| Crystal | System | Theory | Remark | Result |
|---|---|---|---|---|
| β-Si₃N₄(0001), bare and reconstructed | one impact of a neutral 15 eV Ar atom, normally incident, aimed 1.78 Å from N at depth 0.8 Å and 0.46 Å from Si at depth 1.9 Å, substrate temperature 0 K, depths relative to the highest substrate atom, negative above it | r²SCAN molecular dynamics | one trajectory, not a mean | ΔE_pot(t = 59.9 fs) 9.23 eV; ΔE_pot(t = 76.7 fs) 7.52 eV; ΔE_pot(t = 93.6 fs) 5.59 eV; ΔE_pot(t = 107.6 fs) 3.67 eV; ΔE_pot(t = 121.6 fs) 3.30 eV; ΔE_pot(t = 135.7 fs) 3.48 eV |
| initially bare Al(110), then modified (added F: 2.2 per nm²) | recoil ejection of F from the surface, kick along the outward normal to the F atom, which has 1 F-Al bond to the surface and is outermost, 0.90 nm² cell at 0 K, one trajectory after a recoil of 7.01 eV | r²SCAN molecular dynamics | - | ΔE_pot(t = 6.65 fs) 1.45 eV; ΔE_pot(t = 14.4 fs) 2.91 eV; ΔE_pot(t = 21.99 fs) 3.74 eV; ΔE_pot(t = 32.55 fs) 4.42 eV; ΔE_pot(t = 44.51 fs) 4.88 eV; ΔE_pot(t = 55.23 fs) 5.16 eV |
| clean Si(100)-p(2×2) asymmetric-dimer surface after addition of 13.5 F/nm² | one impact of a neutral 25 eV H atom, target at 0 K, bombarded at normal incidence, line of incidence 0.72 Å from F (1.0 Å above the surface) and 1.81 Å from Si (0.2 Å deep), depth zero at the highest host atom, negative on the vacuum side | r²SCAN molecular dynamics | one trajectory, not a mean | ΔE_pot(t = 44.7 fs) 1.90 eV; ΔE_pot(t = 86 fs) 1.26 eV |
| fluorinated monoclinic HfO2(-111), with 18.3 F per nm² | one impact of a neutral 5 eV Cl atom, incident along the normal, aimed at a point 0.1 Å from the highest Hf atom, on a line that passes 0.54 Å from F 1.8 Å above the top and 0.10 Å from Hf at the top, slab at 0 K, depths below the host's highest atom, negative above it | r²SCAN molecular dynamics | the total energy wasn't well conserved; one trajectory, not a mean | ΔE_pot(t = 1.3 fs) -0.05 eV; ΔE_pot(t = 13.3 fs) -0.07 eV; ΔE_pot(t = 25.4 fs) 0.53 eV; ΔE_pot(t = 35.6 fs) 2.11 eV; ΔE_pot(t = 42.8 fs) 1.72 eV; ΔE_pot(t = 72 fs) 2.50 eV |